First-principles data

Formula, Space group, Case, Theory, Remark, Result
amorphous WO₃ with 4.1 OH/nm² (model of the native oxide on W), -, "reaction Hf(NMe2)4 → HfC8H24N4(H2)* (in which the surface's O-H bond parts, with what it took from the surface in brackets; Hf(NMe2)4 = tetrakis(dimethylamido)hafnium) at a full inhibitor layer of acetic acid (bound by AcOH + OH* → C2H3O2* + H2O; 3.4 per nm²), less one molecule per cell,, 1.46 nm² cell, gas at 10 Pa", transition-state theory on r²SCAN+rVV10, not checked against measurements; one patch of a glass that a learned potential made; with estimated vibrations, "log10 of the pre-exponential factor for the reaction from the adsorbed state in s⁻¹ at 250 °C 13.1; log10 of the first-order rate constant for reaction of the adsorbed species, in s⁻¹, at 250 °C 6.1"
the aqueous cleavage of the In-O bond of InF2(H2O)-OIn(OH)2(H2O) (a cluster model of In2O3) by HF, -, "3 further explicit waters, etchant at 1 mol/L, a path on which the metal first binds the new group", PBE0-D3(BJ)/SMD//B3LYP-D4, "this method missed its lab check; the metal has fewer neighbors than in many solids, so may react far more easily than its film; the metal may hold too few waters; ωB97M-V's barriers on metals are below measured ones; forms with a further bridge, which can be much lower, were left out", "effective activation Gibbs energy at 25 °C (maximum rise above the lowest preceding minimum, reactants included) 42.8 kJ mol⁻¹; log10 of the reaction rate per bond in 1/s from the Eyring equation at 25 °C with 1 M etchant 5.3"
Si₃₀C₁₀O₅₅H₃₀ model of organosilicate glass (SiCOH) with a methyl-to-silicon ratio of 1:3, -, "reaction Si-CH3 + HF → Si-F + CH4 of one molecule with one Si-CH3 bond, at one 1.83 Å bond picked as typical, with the attacked Si bonded to 3 O and 1 C, and the leaving C to 3 H and 1 Si at angles of 110°, 110° and 112° to the bond", r²SCAN on r²SCAN+rVV10 geometries, "barely checked against measurements; the glass is a bond-switching model; probably about 0.2 eV too low, to judge by coupled cluster on molecules", E(TS) − E(free molecule) − E(empty glass) 1.50 eV; barrier height from the molecule's lowest-energy configuration adjacent to the bond 1.86 eV
CHCHCHCH on Ru(0001), -, -, optB88-vdW//rev-vdW-DF2, the same calculation in rev-vdW-DF2 missed its lab check, E_form using CH₄ gas and H₂ gas as references 2.99 eV
gaseous BBr3(py)⁻, -, "doublet, anion of: tribromo(pyridine)boron", ωB97X-D3(BJ), -, ZPVE 2.591 eV
interstitial Co inside the layer in free-standing monolayer 2H-WSe2, -, -, HSE, the same atoms are lower as another defect; not checked against measurements, binding energy of the free neutral atom to the sheet (positive if bound) -0.03 eV
S divacancy (both sites in one atomic plane) in a puckered SnS monolayer in vacuum, -, -, dielectric-dependent range-separated hybrid r²SCAN, the same atoms are lower as another defect; one charge is never the lowest in HSE06 (negative U); such values missed their lab check, ε(0/1+) − Ev 1.25 eV; Ec − ε(0/1+) 1.84 eV; defect level ε(+1/0) with respect to the vacuum level -4.43 eV
non-crystalline In-Zn oxide of metal composition In:Zn = 5:1, -, "O atom (bonded to 4 In at 2.13 to 2.25 Å), defect-free, quenched sample 1", HSE06 on r²SCAN geometries, such values missed their lab check; a learned potential made the glass, ¹⁷O quadrupolar coupling constant C_Q -1.48 MHz
gas-phase bond fission of CHF₂CHF₂ yielding CHF₂CF₂ + H, -, "parent molecule: 1,1,2,2-tetrafluoroethane", PBE0-D3(BJ)//ωB97X-D3(BJ), not checked against measurements, bond dissociation energy at 0 K 4.18 eV
CH-for-S substitution in a free-standing octahedral (1T) SnS₂ monolayer, -, -, HSE, "a lower bound, as the guest's own compounds aren't counted; not checked against measurements", "E_form (neutral), Sn-rich, C from graphite and H from H₂(g) 2.88 eV; E_form (neutral), S-rich, C from graphite and H from H₂(g) 3.56 eV"
fragmentation of adsorbed Al(C₂H₅)Br into AlBr and C₂H₅ adspecies on Al-terminated Al₃Ta(110), -, -, RPBE//rev-vdW-DF2, the saddle has no imaginary mode on a rigid slab, activation barrier relative to the adsorbed reactant 0.80 eV
a-Si₃N₄ slab terminated by NH₂ (4.3 nm⁻²) and NH (4.3 nm⁻²), -, "reaction N-H* + Hf(NMe2)4 → N-Hf(NMe2)3* + HNMe2 (Hf(NMe2)4 = tetrakis(dimethylamido)hafnium) at a full inhibitor layer of butyltrihydroxysilane (bound by Si(nBu)(OH)3 + NH2* → SiC4H11O3* + NH3; 3.4 per nm²), less one molecule per cell,, 1.16 nm² cell, gas at 10 Pa", transition-state theory on rev-vdW-DF2//r²SCAN+rVV10, not checked against measurements; an unconfirmed saddle; its edge-sharing tetrahedra may be unusually reactive; one patch of a glass that a learned potential made; the reference layer relaxed to a lower form; the slab has a lower form; with estimated vibrations, "log10 of the first-order rate constant for reaction of the adsorbed species, in s⁻¹, at 250 °C -7.1"
oxidation of the Si–Ge bond in Si(GeH₃)(OH)₂-GeH₃ (a cluster model of SiGe) by aqueous H₂O₂ in the presence of F⁻, -, "3 further explicit waters, etchant at 1 mol/L, its parts already together, multistep oxidation", PBE0-D3(BJ)/SMD//B3LYP-D4, this method missed its lab check; the change with temperature is unreliable; ωB97M-V's barriers for Ge and SiGe are far above those from measured etch rates, log10 of the per-bond transition state theory rate in s⁻¹ at 80 °C with 1 M preformed etchant complex 4.5
HfSi2, Cmcm, Si on Hf's site paired with one Hf vacancy, r²SCAN, not checked against measurements, complex binding energy (energy released on pairing) for Hf vacancy and Si on Hf's site 0.02 eV
bare Mo(110), -, "reaction C5H5* + H* → CpH (ligand's removal by adsorbed hydrogen; following CpH → C5H5* + H*), 1.12 nm² cell", rev-vdW-DF2//r²SCAN+rVV10, not checked against measurements, "energy barrier 0.94 eV; reverse activation barrier measured from the adsorbed final state 0.18 eV; overall activation energy, largest rise from any state to a later one, with desorption included 3.22 eV"
electron-impact production of Cl⁺ from gaseous ClO with neutral O and 2 free electrons in the final state, -, -, CCSD(T)//ωB97X-D3(BJ), not checked against measurements, minimum energy thermochemically required for the reaction at 0 K 15.51 eV
clean W(110), -, "reaction C4H10O3P* + H2O → BuPO3H2 + OH* at a full inhibitor layer of butylphosphonic acid (bound by BuPO3H2 → PC4H10O3* + ½ H2; 5.4 per nm²), 1.48 nm² cell", RPBE//r²SCAN+rVV10, r2SCAN+rVV10 missed its lab check on layers' densities and losses, "activation barrier from the adsorbed state 1.46 eV; ETS relative to the separated reactants 2.21 eV; ΔE, separated reactants → separated products, annealed surface -1.27 eV"
"vacancy-compensated Sm-doped Pca2₁ ZrO₂, Sm on 18.8% of cation sites and vacancies on 4.69% of O sites", -, "stress-free, one quasi-random Zr26Sm6O61 cell", HSE, the polar phase is strongly distorted; linear only in small fields, "⟨ε^S⟩, static relative permittivity 29.9; static dielectric tensor component ε11 at fixed strain, with 1 along the long axis a 22.6; static relative permittivity εr along the b axis at constant strain 28.6; ε33^S (static, polar axis c) 38.6"
HF on amorphous Al₂O₃ with fluorine at 7.2 per nm², -, "coverage 0.90 per nm², intact", HSE06-D3//r²SCAN+rVV10, "not checked against measurements; one small patch, and a learned potential made the glass; the surface is metastable, as it has a lower form; at best metastable, as a reacted form is lower in r2SCAN+rVV10; a bond of the surface opens", Ead (negative values indicate attraction to the surface) -0.89 eV
sinoite (Si₂ON₂), -, Cuᵢ defect, r²SCAN, this charge state isn't settled, Bader charge on Cu for defect charge state q = -2 -0.15 e; Bader charge on Cu for defect charge state q = -3 -0.37 e
pristine (100) surface of TiN, -, "reaction MoCl5 → MoCl4* + Cl* at a full inhibitor layer of ethanol (bound by EtOH → C2H5O* + ½ H2; 6.7 per nm²), 1.78 nm² cell", optB88-vdW//r²SCAN+rVV10, not checked against measurements; an unconfirmed saddle, "ETS relative to the separated reactants -0.40 eV; change in transition-state energy due to the inhibitor (inhibited − uninhibited, most favorable site on each) 4.67 eV"
ZnO, P6₃mc, "30° Shockley partial dislocation on the basal plane, Burgers vector 1/3⟨1-100⟩, line along ⟨11-20⟩, glide plane (0001), core structure: glide set, unreconstructed, dipole array with cores 15 Å apart", dielectric-dependent r²SCAN hybrid on r²SCAN geometries, not checked against measurements, "total energy per unit length of dislocation line, E_core + Eel + ESF, O/Zn core average 0.458 eV/Å"
reaction RhCp(CO)2(g) + 5/4 O2(g) → Rh(s) + 3/4 CpH(g) + CO2(g) + 9/4 CO(g) + 1/4 H2O(g), -, -, RPBE//rev-vdW-DF2, "this method missed its lab check, putting depositions too far uphill", ΔEel for the reaction -3.48 eV; Gibbs free energy change at 200 °C for gaseous reactants and products each at 1 bar -4.90 eV; Gibbs free energy change at 300 °C for gaseous reactants and products each at 1 bar -5.18 eV; Gibbs free energy change at 400 °C for gaseous reactants and products each at 1 bar -5.45 eV
gaseous [VF4]2, -, -, r²SCAN-D4//PBE0-D3(BJ), a ground state's spin is unsure, triplet → BS singlet spin-state energy ΔE 0.6 kJ mol⁻¹
gaseous HfCl2(NMe2), -, name: dichloro(dimethylamido)hafnium, ωB97X-D3(BJ), -, center-to-ligand Hf-Cl separation 2.355 Å; internuclear separation R(Hf–N) 1.992 Å; angle between two Hf–Cl bonds 128 degrees; angle subtended at Hf by Cl and N 116 degrees
amorphous ZrO₂ film on amorphous Al₂O₃, -, O atom (bonded to 2 Al at 1.74 to 1.77 Å with an angle of 112°; 4.7 Å into the amorphous Al2O3 from the interface) in a stack, r²SCAN ΔSCF on HSE06 geometries, atoms' shifts narrowly missed their lab check; one small model of the interface; includes this model's interface dipole, O 1s binding energy shift relative to the average inside the amorphous ZrO₂ 0.38 eV
wurtzite GaN with Li on 12.5% of the cation sites and P on 12.5% of the cation sites, -, "stress-free, one quasi-random Ga36Li6P6N48 cell", GGA-PBEsol, not checked against measurements, unit-cell edge length a 3.156 Å; cell parameter c 5.163 Å
underdense amorphous InGaZnO₄ of density 4.75 g/cm³, -, "O atom (of a hydroxyl; neighbours Ga at 1.81 Å (which has 4 O), Zn at 1.96 Å (4 O); H at 1.034 Å; 1.03 Å from the defect) at interstitial H (charge +1; as a hydroxyl; nearest metals Ga at 2.2 Å, Zn at 2.3 Å, Zn at 2.4 Å, In at 3.1 Å and Ga at 3.1 Å)", r²SCAN with half a core hole, such values missed their lab check; a learned potential made the glass; includes a lasting rearrangement of the glass, shift in the O K-edge absorption threshold with respect to the same atom without the defect 1.51 eV; O K-edge absorption centroid shift relative to the same atom without the defect 1.34 eV
monoclinic (P21/c) HfO2, -, "clamped to the polar phase's (101) plane at +2% biaxial strain, in its own lowest orientation", r²SCAN+rVV10, -, mean net Bader charge of Hf 2.72 e; mean net Bader charge of O -1.36 e
rutile TiO2 with 2 Al for Ti and 1 O vacancy in 8 formula units, -, "lowest arrangement found, (110) film clamped to the lattice of IrO2, space group Cm, the ideal rutile cell's axes a ≤ b, single domain at 0 K and fixed strain", r²SCAN+rVV10 with PBEsol's Born charges and ε∞, "this method missed its lab check; the cell is polar, so this may be a frozen ferroelectric's response; undoped rutile TiO2 comes out much too soft", mean zero-frequency dielectric permittivity ε(0) 35.7; out-of-plane static dielectric constant 31.4; zero-frequency relative permittivity along a 34.6; static permittivity in the b direction 34.6; static permittivity parallel to the c axis 37.9
polar orthorhombic (Pca21) ZrO2 with Si on 6.25% of the cation sites, -, "(111) film at -1% biaxial strain, one quasi-random Zr30Si2O64 cell, single domain, axis 1 the long one and 3 along the polarization as counted from fluorite", r²SCAN+rVV10, -, "clamped-ion contribution to the piezoelectric constant e33 0.54 C/m2; piezoelectric tensor component e33, internal-displacement contribution -2.43 C/m2; clamped-ion elastic constant C33 459 GPa"
reactant complex of the gas-phase reaction Si(CH3)3(N(CH3)2) + SiF(OH)(OSiH3)2 → Si(CH3)3(OSiF(OSiH3)2) + HN(CH3)2, -, singlet; second reactant: a molecular model of a silanol beside a fluoride; surface modeled: silica, ωB97X-D3(BJ), -, distance between the Si and N atoms whose bond is broken in the reaction 1.77 Å; MBO(Si–N) for the bond broken during the reaction 0.93; distance between the H and O atoms whose bond is broken in the reaction 1.01 Å; MBO(H–O) for the bond broken during the reaction 0.83; Si-O bond distance (bond that forms during the reaction) 3.55 Å; MBO(Si–O) for the bond formed during the reaction 0.03